DFT-PBEsol predicts that cubic double perovskite Ba2CaOsO6 (under biaxial strain of +1.5% in the (111) plane) (remark: doubtful) has a min. Os–1NN distance of 1.931 angstrom and a longest Os–X distance (X = first-shell neighbor) of 1.931 angstrom.